Simulation summary

PdCuAs6 [C2/m]
functional: r2SCAN
resistivity times mean free path along worst axis: 25.4 ×10⁻¹⁶ Ω m²

LaYPd2As2 [P-3m1]
functional: r2SCAN
elastic constant (C11): 197 GPa
elastic constant (C12): 105 GPa
elastic constant (C13): 59.3 GPa
elastic constant (C33): 135 GPa
elastic constant (C44): 36.6 GPa
elastic constant (C14): 9.2 GPa